- rhombohedral Zr4Ir2Co (#166): PBEsol+DMFT largest lasting moment of a d shell in the paramagnet 0.762 μB, largest instantaneous moment of a d shell 1.583 μB, mass enhancement of the quasiparticles 1.613
- monoclinic NiSe2 (#12): PBEsol+DMFT largest lasting moment of a d shell in the paramagnet 0.182 μB, largest instantaneous moment of a d shell 1.089 μB, mass enhancement of the quasiparticles 1.272
- MnP-type PdSi, +0.75% [010] uniaxial strain: PBEsol+DMFT largest lasting moment of a d shell in the paramagnet 0.000 μB, largest instantaneous moment of a d shell 0.780 μB, mass enhancement of the quasiparticles 1.014
- hexagonal VPd3 (#194): PBEsol+DMFT largest lasting moment of a d shell in the paramagnet 1.416 μB, largest instantaneous moment of a d shell 2.325 μB, mass enhancement of the quasiparticles 2.211
- B20 MnSi (P213), at 5 GPa: PBEsol+DMFT largest lasting moment of a d shell in the paramagnet 0.573 μB, largest instantaneous moment of a d shell 1.914 μB, mass enhancement of the quasiparticles 1.714
- hexagonal Sn6PdSe2 (#189): PBEsol+DMFT largest lasting moment of a d shell in the paramagnet 0.000 μB, largest instantaneous moment of a d shell 0.729 μB, mass enhancement of the quasiparticles 1.002
- AgCu2VSe4 (P-42m): PBEsol+DMFT largest lasting moment of a d shell in the paramagnet 0.066 μB, largest instantaneous moment of a d shell 1.770 μB
- Rb2ScRuO6 (Fm-3m): PBEsol+DMFT largest lasting moment of a d shell in the paramagnet 0.375 μB, largest instantaneous moment of a d shell 1.735 μB, mass enhancement of the quasiparticles 1.194
- rhombohedral Ba2LaRuO6 (#148): PBEsol+DMFT largest lasting moment of a d shell in the paramagnet 2.391 μB, largest instantaneous moment of a d shell 2.705 μB
- cubic NbMn2Ga (#225), lattice parameters set to MoMn2Ga values: PBEsol+DMFT largest lasting moment of a d shell in the paramagnet 1.518 μB, largest instantaneous moment of a d shell 2.466 μB, mass enhancement of the quasiparticles 2.944
- NiVO4 (P2/c): PBEsol+DMFT largest lasting moment of a d shell in the paramagnet 0.855 μB, largest instantaneous moment of a d shell 1.401 μB, mass enhancement of the quasiparticles 2.875
- RhPdO2 delafossite, ε = -2.4% along [0001], all other strain components zero: PBEsol+DMFT largest lasting moment of a d shell in the paramagnet 0.068 μB, largest instantaneous moment of a d shell 1.034 μB, mass enhancement of the quasiparticles 1.234
- hexagonal TiWAs (#189): PBEsol+DMFT largest lasting moment of a d shell in the paramagnet 0.056 μB, largest instantaneous moment of a d shell 1.578 μB, mass enhancement of the quasiparticles 1.057
- orthorhombic HfCoGa2 (#63): PBEsol+DMFT largest lasting moment of a d shell in the paramagnet 0.131 μB, largest instantaneous moment of a d shell 1.396 μB, mass enhancement of the quasiparticles 1.204
- Co2Ag2GaSb (P-6m2): PBEsol+DMFT largest lasting moment of a d shell in the paramagnet 0.361 μB, largest instantaneous moment of a d shell 1.408 μB, mass enhancement of the quasiparticles 1.579
- monoclinic AgNbS3 (#11): PBEsol+DMFT largest lasting moment of a d shell in the paramagnet 0.039 μB, largest instantaneous moment of a d shell 1.642 μB
- delta-Al3Ni2 (#164), under +0.75% shear between [1-100] and [0001]: PBEsol+DMFT largest lasting moment of a d shell in the paramagnet 0.032 μB, largest instantaneous moment of a d shell 0.937 μB, mass enhancement of the quasiparticles 1.101
- orthorhombic LuVPO (#51), (100) biaxial strain, ε∥ = +2%, ε⊥ = 0: PBEsol+DMFT largest lasting moment of a d shell in the paramagnet 2.837 μB, largest instantaneous moment of a d shell 3.009 μB
- monoclinic CrTa4NbB6 (#10), lattice parameters set to CrTa4NbC6 values: PBEsol+DMFT largest lasting moment of a d shell in the paramagnet 0.227 μB, largest instantaneous moment of a d shell 1.858 μB, mass enhancement of the quasiparticles 1.113
- tetragonal Gd3TiO (#115): PBEsol+DMFT largest lasting moment of a d shell in the paramagnet 0.605 μB, largest instantaneous moment of a d shell 1.753 μB, mass enhancement of the quasiparticles 1.308
- rhombohedral Ba2MnIn2O6 (#166): PBEsol+DMFT largest lasting moment of a d shell in the paramagnet 3.121 μB, largest instantaneous moment of a d shell 3.315 μB
- tetragonal Mn7PdN2 (#123): PBEsol+DMFT (remark: not the ground state) largest lasting moment of a d shell in the paramagnet 3.381 μB, largest instantaneous moment of a d shell 3.576 μB
- TiW6Al (P4/mmm): PBEsol+DMFT largest lasting moment of a d shell in the paramagnet 0.086 μB, largest instantaneous moment of a d shell 1.581 μB, mass enhancement of the quasiparticles 1.014
- monoclinic PtFe4Ni3 (#5): PBEsol+DMFT largest lasting moment of a d shell in the paramagnet 2.378 μB, largest instantaneous moment of a d shell 2.677 μB
- trigonal Mn2Rh3Sb (#164), -1.5% (0001) biaxial strain: PBEsol+DMFT largest lasting moment of a d shell in the paramagnet 3.921 μB, largest instantaneous moment of a d shell 4.021 μB
- trigonal W2Co8NiGa (#156): PBEsol+DMFT largest lasting moment of a d shell in the paramagnet 0.683 μB, largest instantaneous moment of a d shell 1.549 μB, mass enhancement of the quasiparticles 1.608
- orthorhombic MnFe6Al5 (#65), -3% (001) biaxial strain: PBEsol+DMFT largest lasting moment of a d shell in the paramagnet 2.091 μB, largest instantaneous moment of a d shell 2.655 μB
- monoclinic Ta2Co7 (#12), lattice parameters set to Hf2Co7 values: PBEsol+DMFT largest lasting moment of a d shell in the paramagnet 0.578 μB, largest instantaneous moment of a d shell 1.553 μB, mass enhancement of the quasiparticles 1.837
- tetragonal ZrNiGe4 (#123): PBEsol+DMFT largest lasting moment of a d shell in the paramagnet 0.032 μB, largest instantaneous moment of a d shell 0.979 μB, mass enhancement of the quasiparticles 1.026
- D022 VAl3 (#139), (110) biaxial strain, ε∥ = +2%, ε⊥ = 0: PBEsol+DMFT largest lasting moment of a d shell in the paramagnet 0.197 μB, largest instantaneous moment of a d shell 1.867 μB, mass enhancement of the quasiparticles 1.283
- tetragonal Ta7Mo (#139): PBEsol+DMFT largest lasting moment of a d shell in the paramagnet 0.087 μB, largest instantaneous moment of a d shell 1.740 μB, mass enhancement of the quasiparticles 1.012
- triclinic C12H12Br4CuN2 (#2): PBEsol+DMFT largest lasting moment of a d shell in the paramagnet 0.215 μB, largest instantaneous moment of a d shell 0.555 μB